First-principles data

rev-vdW-DF2 run on Si in place of one Mo atom 4.0 Å below the stepped Mo(321) surface (remark: this method missed its lab check on pure metals) finished: reaction energy ΔE for host + Si(s) → Si-substituted host + Mo(s) = -0.36 eV